ferroelectric orthorhombic hafnium oxide, F_O-Sc_Hf pair, charge -1, spin 1/2, on the O site with 3 Hf at a mean 2.10 Å, about C1 symmetry, nucleus: Hf with 7 O at 2.04 to 2.26 Å, 3.25 Å from the atom with the most spin by PBEsol on HSE06 geometries (remark: hardly checked against measurements for such a metal; this charge is never the stable one; the electron may be partly the host's own; the orbital term is left out, and may be large; the isotropic part lacks core polarization) -> isotropic hyperfine coupling constant of ¹⁷⁷Hf 4.84 MHz, ¹⁷⁷Hf anisotropic hyperfine parameter b (A∥ = a + 2b) 8.09 MHz